We ran PBE on intermetallic HfPtBi (No. 107) and found that its near-Fermi-level density of states (DOS, window half-width ≈ 0.4 eV) is 0.483 states/eV per atom. We ran LDA on substitutional S on the N site (next to 3 Mo and 3 Nb) in niobium molybdenum nitride (Nb₂MoN₃) (No. 187) (1 out of 12) and found that its near-Fermi-level density of states (DOS, window half-width ≈ 0.4 eV) is 0.341 states/eV per atom. We ran PBEsol on Li substituting for Cu (next to 8 Al and 3 Co) in CoNiCu2Al6 (P3m1) (1 in 6) and found that its near-Fermi-level density of states (DOS, window half-width ≈ 0.4 eV) is 0.243 states/eV per atom. We ran r2SCAN+D3(BJ) on NbW₃S₂Se₆ (No. 156) and found that its near-Fermi-level density of states (DOS, window half-width ≈ 0.4 eV) is 0.218 states/eV per atom.